hybrid DFT (HSE06) predicts that monoclinic La$_{2}$CrMoO$_{8}$ (C2, #5) (+3% uniaxial strain along [001], other dimensions held) has a largest local spin magnetic moment μ$_{spin}$ of 1.676 Bohr magnetons.
DFT (r2SCAN) predicts that monoclinic LiLu$_{2}$RuO$_{6}$ (P2$_{1}$/c, #14) (-2.4% uniaxial strain along [010], other dimensions held) has a largest local spin magnetic moment μ$_{spin}$ of 1.748 Bohr magnetons, an E$_{strain}$ of 5.592 meV per atom and a uniaxial normal stress (compression negative) of -6.948 GPa.
DFT (r2SCAN) gives monoclinic AgMnO$_{2}$ (C2/m, #12) (+2% biaxial strain in the (100) plane, other dimensions held) (remark: not the ground state) a largest local spin magnetic moment μ$_{spin}$ of 3.511 Bohr magnetons, an E$_{strain}$ of 11.84 meV per atom and a direction-averaged in-plane stress σ$_{ip}$ (positive for tension) of 7.241 GPa.
rVV10 predicts that hexagonal vanadium ditelluride (VTe$_{2}$) (P$\bar{6}$m2, #187) (-1% biaxial strain in the (0001) plane) has a largest local spin magnetic moment μ$_{spin}$ of 1.021 Bohr magnetons, an E$_{strain}$ of 1.817 meV per atom and a direction-averaged in-plane stress σ$_{ip}$ (positive for tension) of -1.099 GPa.
HSE12s gives rhombohedral K$_{2}$MoBr$_{6}$ (R$\bar{3}$, #148) a largest local spin magnetic moment μ$_{spin}$ of 1.670 Bohr magnetons.
DFT (r2SCAN) predicts that cubic Pb$_{2}$MnTeO$_{6}$ (Fm$\bar{3}$m, #225) (on the lattice of Ba2MnTeO6) has a largest local spin magnetic moment μ$_{spin}$ of 4.370 Bohr magnetons.
TM gives triclinic iron tetranitride (FeN$_{4}$) (P$\bar{1}$, #2) a largest local spin magnetic moment μ$_{spin}$ of 0.000 Bohr magnetons.
DFT (r2SCAN) predicts that cubic Cs$_{2}$KRuH$_{6}$ (Fm$\bar{3}$m, #225) (remark: doubtful: the result may have an error that comes from the set-up or the analysis) has a largest local spin magnetic moment μ$_{spin}$ of 0.640 Bohr magnetons.
hybrid DFT (HSE06) predicts that rhombohedral NiZrO$_{3}$ (R$\bar{3}$, #148) (+0.5% biaxial strain in the (10-10) plane) has a largest local spin magnetic moment μ$_{spin}$ of 1.758 Bohr magnetons, an E$_{strain}$ of 0.447 meV per atom and a direction-averaged in-plane stress σ$_{ip}$ (positive for tension) of 1.258 GPa.
HISS predicts that rhombohedral RuCuBi$_{2}$O$_{6}$ (R3, #146) (at 2 GPa) (remark: not the ground state) has a largest local spin magnetic moment μ$_{spin}$ of 1.782 Bohr magnetons.
PBEsol+SOC gives monoclinic Ca$_{5}$VO$_{6}$ (C2/m, #12) (remark: not the ground state) a largest local spin magnetic moment μ$_{spin}$ of 2.453 Bohr magnetons and a largest orbital moment magnitude on any atom of 0.037 Bohr magnetons.
hybrid DFT (HSE06) gives rhombohedral Ba$_{2}$SrMn$_{2}$O$_{8}$ (R$\bar{3}$m, #166) (+1.5% biaxial strain in the (0001) plane, other dimensions held) a largest local spin magnetic moment μ$_{spin}$ of 1.627 Bohr magnetons, an E$_{strain}$ of 3.381 meV per atom and a direction-averaged in-plane stress σ$_{ip}$ (positive for tension) of 2.306 GPa.